| formula | case | functional | remark | result |
|---|---|---|---|---|
| amorphous InGaZnO4 (cooled at 3 K/ps) | O atom (bonded to 1 In, 1 Ga and 1 Zn; 3.19 Å from the defect) at an O vacancy with one H 2.9 Å away (charge -1; as H on metal; the missing O was bonded to 3 In; the metals nearest to the vacant site are In at 1.9 Å, In at 1.9 Å, In at 2.0 Å, Zn at 2.9 Å and Ga at 3.5 Å) | LAK on r²SCAN geometries | such values missed their lab check; a learned potential made the glass; metals trap two of the electrons, and in HSE06 such forms are almost never as stable as charge +1; includes a lasting rearrangement of the glass | ¹⁷O quadrupole coupling constant (C_Q) 4.31 MHz |
| zincite (OZn) | Ba substituting for Zn (Ba_Zn), defect charge q = 0, n_def = 1 × 10^20 cm^-3, orientation-averaged | HSE06 (partly with r²SCAN force constants) + T-matrix and Boltzmann transport | the same calculation in r2SCAN missed its lab check; may not be converged in the phonon mesh | lattice thermal conductivity at 300 K with defect scattering from the mass difference only 41.3 W/m-K; lattice thermal conductivity κL at 300 K including only the force-constant perturbation of the defect 31.7 W/m-K |
| monoclinic O₂Zr | N substituting for O (N_O), on O bonded to 3 Zr at 2.09 Å on average, magnetization 1 μB per cell at charge +2 and 0 μB per cell at charge +1, not the lowest-energy form at charge +2 | r²SCAN | one charge is never the lowest (negative U); the host also self-traps holes; such barriers missed their lab check, and real ones can be far lower | classical barrier for hole capture at charge state +1 (configuration-coordinate diagram) 0.00 eV; hole capture barrier from Marcus theory (initial charge state +1) 0.01 eV |
| O_i point defect near the interface of a-Al₂O₃ on a-InGaZn₄O₇ | site in a-Al₂O₃ at 0.1 Å from interface no. 1, bound to 2 O in the +2 state and to 2 Al plus 3 Zn in the -2 state | HISS | one site in one model; not converged with the cell's size; its depth differs with its charge; the same calculation in HSE06 missed its lab check | trap energy ET − EV for the +2/0 transition, with respect to the a-InGaZn₄O₇ valence band 1.49 eV |